Simulation summary

Bi3InSe6 [R3m] by r2SCAN+rVV10 → volume per atom 28.1 Å³ per atom
Co3Pt5 [Cmmm], Se interstitial defect by r2SCAN meta-GGA → volume change on inserting one Se atom 19.8 Å3, ΔM_tot of the cell on adding one Se atom 0.06 μB